Calculated properties

transition-state theory with Eckart tunneling on ωB97M-V//ωB97X-D3(BJ) gives the vapor-phase ligand metathesis of Sn(C2H5)2(CH3)2 with Zn(C2H5)2 giving Sn(C2H5)3(CH3) and Zn(C2H5)(CH3) (remark: not checked against measurements) a log₁₀ reaction probability per collision (100 °C, high-pressure limit) of -25.8, a log₁₀ reaction probability per collision (200 °C, high-pressure limit) of -21.9, a log₁₀ reaction probability per collision (300 °C, high-pressure limit) of -19.4 and a log₁₀ reaction probability per collision (400 °C, high-pressure limit) of -17.5.

transition-state theory with Eckart tunneling on ωB97M-V//ωB97X-D3(BJ) predicts that the gas-phase silylation Ni(dmap)2 + Si2H6 → Ni(SiH3)(dmap) + SiH3OCH(CH2N(CH3)2)(CH3) (dmap: 1-dimethylamino-2-propoxide) (remark: not checked against measurements; part of the path wasn't followed, so the barrier may be higher; needs a change of spin, so may be far slower; another path, which needs no crossing of spins, may set the rate) has a log10 reaction probability per collision (100 °C, triplet channel, high-pressure limit) of -8.7, a log10 reaction probability per collision (200 °C, triplet channel, high-pressure limit) of -8.0, a log10 reaction probability per collision (300 °C, triplet channel, high-pressure limit) of -7.6 and a log10 reaction probability per collision (400 °C, triplet channel, high-pressure limit) of -7.2.